Calculated properties

[r²SCAN+rVV10] FeCrO4H2 (space group P2_1/c, #14): rigidity modulus = 112 GPa, modulus of elasticity = 281 GPa